{"compound": "HfW(100) surface", "space_group": "Pm-3m", "method": "r2SCAN", "surface energy γ [J m-2]": 2.20}
{"compound": "Tm2Mo3Si4", "space_group": "P21/c", "system": "(100) surface", "method": "r2SCAN", "surface energy γ [J m-2]": 1.79}
{"compound": "ScCrC2(111) surface", "space_group": "Pmmn", "method": "r2SCAN", "surface energy γ [J m-2]": 1.96}
{"compound": "Ho2ZnSb4", "space_group": "P-4m2", "system": "(111) surface", "method": "r2SCAN", "surface energy γ [J m-2]": 0.68}
{"compound": "Sr5Ti5O13(1-11) surface", "space_group": "P-1", "method": "r2SCAN", "surface energy γ [J m-2]": 1.04}
{"compound": "SrCaSi(102) surface", "space_group": "Pnma", "method": "r2SCAN+rVV10", "surface energy γ [J m-2]": 0.88}
{"compound": "AuCu3-type ThSn3", "space_group": "Pm-3m", "system": "(111) surface", "method": "r2SCAN+rVV10", "surface energy γ [J m-2]": 0.79}
{"compound": "NiCoS4(012) surface", "space_group": "P21/c", "method": "r2SCAN", "surface energy γ [J m-2]": 0.78}
{"compound": "Y3GeTe2(105) surface", "space_group": "Immm", "method": "r2SCAN+rVV10", "surface energy γ [J m-2]": 0.78}
{"compound": "CuSn2Sb3(11-20) surface", "space_group": "P3m1", "method": "r2SCAN+rVV10", "surface energy γ [J m-2]": 0.40}
{"compound": "BaZnBiAs(103) surface", "space_group": "I4/mmm", "method": "r2SCAN+rVV10", "surface energy γ [J m-2]": 0.63}
{"compound": "CuPt-ordered InGaP2(01-18) surface", "space_group": "R3m", "method": "r2SCAN+rVV10", "surface energy γ [J m-2]": 0.89}
{"compound": "BaSrZnP2", "space_group": "Cmc21", "system": "(001) surface", "method": "r2SCAN+rVV10", "surface energy γ [J m-2]": 0.83}
{"compound": "Ti3P(211) surface", "space_group": "P42/n", "method": "r2SCAN", "surface energy γ [J m-2]": 2.18}
{"compound": "Sc3ZrO(01-12) surface", "space_group": "R3m", "method": "r2SCAN", "surface energy γ [J m-2]": 1.44}
{"compound": "KScGe2O6(110) surface", "space_group": "C2/c", "method": "r2SCAN", "surface energy γ [J m-2]": 0.85}
{"compound": "ZnTi5N6", "space_group": "C2/m", "system": "(131) surface", "method": "r2SCAN", "surface energy γ [J m-2]": 1.34}
{"compound": "NaSrHfSbO6(210) surface", "space_group": "F-43m", "method": "r2SCAN", "remark": "may be polar", "surface energy γ [J m-2]": 1.68}
{"compound": "orthorhombic MnCoSi(210) surface", "method": "r2SCAN", "surface energy γ [J m-2]": 2.12}
{"compound": "Sc6TcBi2(21-30) surface", "space_group": "P-62m", "method": "r2SCAN", "surface energy γ [J m-2]": 1.03}
{"compound": "La3CSb(21-30) surface", "space_group": "P63/mmc", "method": "r2SCAN", "surface energy γ [J m-2]": 0.63}
{"compound": "olivine-type Ca2GeS4(100) surface", "method": "r2SCAN", "surface energy γ [J m-2]": 0.58}
{"compound": "Sc5O7(10-2) surface", "space_group": "C2/m", "method": "r2SCAN", "surface energy γ [J m-2]": 1.15}
{"compound": "Nb6Co7 mu phase(10-11) surface", "method": "r2SCAN+rVV10", "surface energy γ [J m-2]": 3.04}